With PBE0, we obtain for a Zn-for-Al substitution in zinc-blende AlP (substituted fraction x = 1/27) (remark: doubtful) a net spin moment of the cell of 1 μB.

Calculations on a neutral Cd-site vacancy in MgCdS₂ (I4̄2d, #122) (32 atoms per supercell) with DFT (r2SCAN) yield a net spin moment of the cell of 2 μB and a largest spin moment on one atom of 0.309 μB.

With DFT-PBEsol, we obtain for a P-for-Se substitution in Sn₂S₃Se (Ima2, #46) (substituted fraction x = 1/4) (remark: doubtful) a net spin moment of the cell of 0.328 μB and a largest spin moment on one atom of 0.079 μB.

Calculations on a neutral Cd-site vacancy in CdHgSSe (R3m, #160) (28 atoms per supercell) with revPBE+D3(BJ) (remark: doubtful: the moment doesn't fit the electron count, so bands are partly filled on this k-mesh) yield a net spin moment of the cell of 0.788 μB and a largest spin moment on one atom of 0.163 μB.